clean (110) surface of molybdenum, reaction [C4H7O]* + Mo(PhEt)2 → [C4H7O]Mo(PhEt)* + PhEt (Mo(PhEt)2 = bis(ethylbenzene)molybdenum) at a full inhibitor layer of butanal (bound by butanal → C4H7O* + ½ H2; 5.9 per nm²), less one molecule per cell,, slab cell with a surface area of 1.54 nm² by rev-vdW-DF2//r2SCAN+rVV10 (remark: not checked against measurements; from a constrained structure, not a true saddle; the true top may be higher) => TS energy relative to separated reactants 2.89 eV, ΔE‡ (from the adsorbed state) 3.44 eV
a-Si3N4 with 4.3 NH2/nm² and 4.3 NH/nm², reaction [C6H5S]* + Mo(CO)6 → [C6H5S]Mo(CO)5* + CO at a full inhibitor layer of benzenethiol (bound by PhSH + NH2* → C6H5S* + NH3; 3.4 per nm²), less one molecule per cell,, slab cell with a surface area of 1.16 nm² by HSE06-D3(BJ)//r2SCAN+rVV10 (remark: not checked against measurements; from a constrained structure, not a true saddle; its edge-sharing tetrahedra may be unusually reactive; one patch of a glass that a learned potential made; the slab has a lower form) => TS energy relative to separated reactants 1.78 eV, ΔE‡ (from the adsorbed state) 2.34 eV
disordered RuO2 adlayer on Ru(0001) with surface OH coverage of 3.8 per nm² (model of native RuOx on Ru), reaction Ru(tmm)(CO)3 → Ru(tmm)(CO)2* + CO (Ru(tmm)(CO)3 = tricarbonyl(trimethylenemethane)ruthenium) at a full inhibitor layer of bis(dimethylamino)dimethylsilane (bound by SiMe2(NMe2)2 + H* → SiC4H12N* + C2H7N; 1.9 per nm²), slab cell with a surface area of 1.57 nm² by r2SCAN+rVV10 (remark: not checked against measurements; a spectator ligand has slipped on or left its metal; from a constrained structure, not a true saddle; one patch of a glass that a learned potential made; the constraint may raise the top; the true top may be higher) => TS energy relative to separated reactants 1.92 eV, ΔE‡ (from the adsorbed state) 2.58 eV, ΔETS = ETS(with inhibitor) − ETS(without inhibitor), best site on each surface 1.60 eV
amorphous SiO2 with 4.1×10¹⁴ OH/cm², reaction O-H* + Ru(EtCp)2 → O-Ru(EtCp)* + EtCpH (Ru(EtCp)2 = bis(ethylcyclopentadienyl)ruthenium) at a full inhibitor layer of butyltrihydroxysilane (bound by Si(nBu)(OH)3 + H* → SiC4H11O2* + H2O; 2.8 per nm²), slab cell with a surface area of 1.45 nm² by optB88-vdW//r2SCAN+rVV10 (remark: not checked against measurements; from a constrained structure, not a true saddle; one patch of a glass that a learned potential made; the slab has a lower form) => TS energy relative to separated reactants 1.77 eV, ΔE‡ (from the adsorbed state) 2.99 eV